PBEsol gives cubic PbTi₂GeO₆ in Fm3̄m (at 8 GPa) a directionally averaged hole effective mass (harmonic mean) of 0.397 m0.

r2SCAN+D3(BJ) predicts that monoclinic C₇H₁₀O₅ in P2₁ (remark: doubtful) has a directionally averaged hole effective mass (harmonic mean) of 7.157 m0.

GLLB-SC predicts that hexagonal MgMoN₂ in P6₃/mmc (uniaxial strain ∥ [112̄0]: -0.5%) has a directionally averaged hole effective mass (harmonic mean) of 0.455 m0.

PBEsol gives monoclinic Ge₃Si₃N₈ in C2 (remark: doubtful) a directionally averaged hole effective mass (harmonic mean) of 1.399 m0.

GAM gives trigonal InGa₃P₄ in P3m1 (-2% (101̄0) biaxial strain) a directionally averaged hole effective mass (harmonic mean) of 0.373 m0.

r2SCAN+D4 predicts that monoclinic C₆H₈P₂O₄S in P2₁/m has a directionally averaged hole effective mass (harmonic mean) of 0.891 m0.

r2SCAN gives tetragonal CdB₂O₄ (cadmium metaborate) in I4/m (uniaxial strain ∥ [001]: -2.4%) a directionally averaged hole effective mass (harmonic mean) of 1.485 m0, an E_strained − E_unstrained of 8.097 meV/atom and a uniaxial stress σ (positive in tension) of -10.02 GPa.

WC predicts that triclinic SrCaTi₄O₁₀ in P1 (-2% (100) biaxial strain) (remark: doubtful) has a directionally averaged hole effective mass (harmonic mean) of 3.863 m0.